{"compound": "monoclinic In1 Ru1 Th1", "space_group": "C2/m", "method": "DFT (r2SCAN)", "unscreened intraband plasma energy [eV]": 2.90, "minimum unscreened plasma energy over polarizations [eV]": 2.57, "ħω of the lowest plasmon [eV]": 14.58, "total solar absorptance of an opaque surface [%]": 46, "daylight transmittance of a 10 nm film [%]": 22, "hyperbolic bandwidth [eV]": 0.00}
{"compound": "tetragonal ordered LiMgRhIn0.5Ga0.5", "space_group": "P-4m2", "method": "DFT (r2SCAN)", "unscreened intraband plasma energy [eV]": 6.66, "minimum unscreened plasma energy over polarizations [eV]": 6.59, "ħω of the lowest plasmon [eV]": 13.47, "plasmonic FOM (−Re ε/Im ε) at 633 nm": 0.74, "total solar absorptance of an opaque surface [%]": 29, "daylight transmittance of a 10 nm film [%]": 38}
{"compound": "Pt2Au3", "space_group": "R-3m", "method": "DFT (r2SCAN)", "unscreened intraband plasma energy [eV]": 6.28, "minimum unscreened plasma energy over polarizations [eV]": 5.82, "ħω of the lowest plasmon [eV]": 23.97, "plasmonic FOM (−Re ε/Im ε) at 633 nm": 0.75, "total solar absorptance of an opaque surface [%]": 27, "daylight transmittance of a 10 nm film [%]": 27}
{"compound": "orthorhombic Al5 Ca2 Cu5", "space_group": "Pmmm", "method": "DFT (r2SCAN)", "unscreened intraband plasma energy [eV]": 5.21, "minimum unscreened plasma energy over polarizations [eV]": 4.85, "ħω of the lowest plasmon [eV]": 14.23, "plasmonic FOM (−Re ε/Im ε) at 633 nm": 0.03, "total solar absorptance of an opaque surface [%]": 35, "daylight transmittance of a 10 nm film [%]": 23}
{"compound": "monoclinic As6 Ni1 P2 Ru3", "space_group": "P2/m", "method": "DFT (r2SCAN)", "unscreened intraband plasma energy [eV]": 2.51, "minimum unscreened plasma energy over polarizations [eV]": 1.63, "ħω of the lowest plasmon [eV]": 22.23, "total solar absorptance of an opaque surface [%]": 56, "daylight transmittance of a 10 nm film [%]": 24, "hyperbolic bandwidth [eV]": 0.00}
{"compound": "hexagonal Ca2 Cu6 Sr1", "space_group": "P6/mmm", "method": "DFT (r2SCAN)", "unscreened intraband plasma energy [eV]": 5.55, "minimum unscreened plasma energy over polarizations [eV]": 4.67, "ħω of the lowest plasmon [eV]": 7.32, "plasmonic FOM (−Re ε/Im ε) at 633 nm": 0.60, "total solar absorptance of an opaque surface [%]": 36, "daylight transmittance of a 10 nm film [%]": 39}
{"compound": "cubic Au1 Fe4 Zr1", "space_group": "F-43m", "method": "DFT (r2SCAN)", "unscreened intraband plasma energy [eV]": 3.06, "ħω of the lowest plasmon [eV]": 13.09, "plasmonic FOM (−Re ε/Im ε) at 633 nm": 0.23, "total solar absorptance of an opaque surface [%]": 39, "daylight transmittance of a 10 nm film [%]": 20, "average interband dielectric loss factor ε″ over the 800–2500 nm band": 54}
{"compound": "orthorhombic As1 In2 Rh5", "space_group": "Pbam", "method": "DFT (r2SCAN)", "unscreened intraband plasma energy [eV]": 2.48, "minimum unscreened plasma energy over polarizations [eV]": 2.04, "ħω of the lowest plasmon [eV]": 18.53, "plasmonic FOM (−Re ε/Im ε) at 633 nm": 0.29, "total solar absorptance of an opaque surface [%]": 40, "daylight transmittance of a 10 nm film [%]": 21}
{"compound": "hexagonal Cu1 In1 Mg1", "space_group": "P-62m", "method": "DFT (r2SCAN)", "unscreened intraband plasma energy [eV]": 6.25, "minimum unscreened plasma energy over polarizations [eV]": 5.92, "ħω of the lowest plasmon [eV]": 11.80, "plasmonic FOM (−Re ε/Im ε) at 633 nm": 0.28, "total solar absorptance of an opaque surface [%]": 24, "daylight transmittance of a 10 nm film [%]": 13}
{"compound": "orthorhombic Mg1 Pd6 Y5", "space_group": "Immm", "method": "DFT (r2SCAN)", "unscreened intraband plasma energy [eV]": 4.64, "minimum unscreened plasma energy over polarizations [eV]": 4.31, "ħω of the lowest plasmon [eV]": 11.29, "plasmonic FOM (−Re ε/Im ε) at 633 nm": 1.2, "total solar absorptance of an opaque surface [%]": 35, "daylight transmittance of a 10 nm film [%]": 54}
{"compound": "CaCo2B2N", "space_group": "I4/mmm", "method": "DFT (r2SCAN)", "unscreened intraband plasma energy [eV]": 3.17, "minimum unscreened plasma energy over polarizations [eV]": 1.98, "ħω of the lowest plasmon [eV]": 14.20, "plasmonic FOM (−Re ε/Im ε) at 633 nm": 0.04, "total solar absorptance of an opaque surface [%]": 45, "daylight transmittance of a 10 nm film [%]": 27}
{"compound": "cubic Ga2 La1 Sc1", "space_group": "Fm-3m", "method": "DFT (r2SCAN)", "unscreened intraband plasma energy [eV]": 4.20, "ħω of the lowest plasmon [eV]": 13.09, "plasmonic FOM (−Re ε/Im ε) at 633 nm": 0.18, "total solar absorptance of an opaque surface [%]": 39, "daylight transmittance of a 10 nm film [%]": 20, "average interband dielectric loss factor ε″ over the 800–2500 nm band": 32}
{"compound": "trigonal Fe1 Mn1 V1", "space_group": "P3m1", "method": "DFT (r2SCAN)", "unscreened intraband plasma energy [eV]": 3.58, "minimum unscreened plasma energy over polarizations [eV]": 2.93, "ħω of the lowest plasmon [eV]": 9.77, "total solar absorptance of an opaque surface [%]": 42, "daylight transmittance of a 10 nm film [%]": 18, "hyperbolic bandwidth [eV]": 0.00}
{"compound": "tetragonal Ca2 Cu1 Pd3 Sn4", "space_group": "P-4m2", "method": "DFT (r2SCAN)", "unscreened intraband plasma energy [eV]": 5.18, "minimum unscreened plasma energy over polarizations [eV]": 3.73, "ħω of the lowest plasmon [eV]": 12.34, "plasmonic FOM (−Re ε/Im ε) at 633 nm": 1.2, "total solar absorptance of an opaque surface [%]": 32, "daylight transmittance of a 10 nm film [%]": 45}
{"compound": "Pd2CuSn", "space_group": "Pmmn", "method": "DFT (r2SCAN)", "unscreened intraband plasma energy [eV]": 7.06, "minimum unscreened plasma energy over polarizations [eV]": 5.63, "ħω of the lowest plasmon [eV]": 12.35, "plasmonic FOM (−Re ε/Im ε) at 633 nm": 0.49, "total solar absorptance of an opaque surface [%]": 33, "daylight transmittance of a 10 nm film [%]": 42}
{"compound": "tetragonal Al2 Cu5 Mg1", "space_group": "I4_1/amd", "method": "DFT (r2SCAN)", "unscreened intraband plasma energy [eV]": 7.58, "ħω of the lowest plasmon [eV]": 15.06, "total solar absorptance of an opaque surface [%]": 28, "daylight transmittance of a 10 nm film [%]": 26, "hyperbolic bandwidth [eV]": 0.00, "average interband dielectric loss factor ε″ over the 800–2500 nm band": 7.5}